First-principles data

DFT-PBE run on W2IrPt (No. 25), neutral vacant platinum site, simulation box of 32 atoms finished: electronic DOS in a window of about ±0.4 eV centered on the Fermi energy = 0.633 states/eV per atom
DFT-PBEsol run on HfMoN2 (No. 187) finished: electronic DOS in a window of about ±0.4 eV centered on the Fermi energy = 0.284 states/eV per atom